Compound & Symmetry & System & Theory & Result \\
\hline
trigonal Zr2RuN3 & P-3m1, #164 & - & DFT (PBEsol) & average DOS within approximately ±0.2 eV of the Fermi level 0.320 states/eV per atom \\
ThCr2Si2-type Ni2LaAs2 & - & - & DFT (PBE) & average DOS within approximately ±0.2 eV of the Fermi level 0.509 states/eV per atom \\
monoclinic W3Ta2N5 & Cm, #8 & biaxial ε∥ = -1.5%, (010) plane & r2SCAN meta-GGA & average DOS within approximately ±0.2 eV of the Fermi level 0.417 states/eV per atom; E_strained − E_unstrained 12.49 meV atom⁻¹; average of the two in-plane principal stresses (tension taken as positive) -12.69 GPa \\
rock-salt ZrN & Fm-3m & - & r²SCAN+SOC & average DOS within approximately ±0.2 eV of the Fermi level 0.324 states/eV per atom; Fermi velocity averaged over the Fermi surface 10.39 10⁵ m/s \\
orthorhombic CoPdB2 & Pmn21, #31 & - & DFT (PBE) & average DOS within approximately ±0.2 eV of the Fermi level 0.461 states/eV per atom \\
In & Fm-3m & - & SCAN & average DOS within approximately ±0.2 eV of the Fermi level 0.439 states/eV per atom; Fermi velocity averaged over the Fermi surface 15.09 10⁵ m/s \\
orthorhombic CoPtLu2C2 & Pmmm, #47 & - & DFT (PBEsol) & average DOS within approximately ±0.2 eV of the Fermi level 0.489 states/eV per atom \\
rhombohedral ZnSnSe2 & R-3m, #166 & - & DFT (PBEsol) & average DOS within approximately ±0.2 eV of the Fermi level 0.164 states/eV per atom; Fermi velocity averaged over the Fermi surface 6.140 10⁵ m/s \\
monoclinic Nb5Zr & P2/m, #10 & +1.5% uniaxial strain parallel to [010] & r2SCAN meta-GGA & average DOS within approximately ±0.2 eV of the Fermi level 1.404 states/eV per atom \\
tetragonal PdCoFe2 & P4/mmm, #123 & +0.8% uniaxial strain parallel to [100] & RPBE & average DOS within approximately ±0.2 eV of the Fermi level 0.621 states/eV per atom; Fermi velocity averaged over the Fermi surface 3.697 10⁵ m/s; spin polarization near the Fermi level -56.62 %; maximum local spin moment 3.012 μB; E_strained − E_unstrained 0.489 meV atom⁻¹; uniaxial stress σ (positive in tension) 1.417 GPa \\
hexagonal BiHgBa & P63/mmc, #194 & pressurized to 1 GPa & DFT (PBEsol) & average DOS within approximately ±0.2 eV of the Fermi level 0.486 states/eV per atom \\
tetragonal PbAgAs & P42/mmc, #131 & - & r²SCAN+SOC & average DOS within approximately ±0.2 eV of the Fermi level 0.227 states/eV per atom \\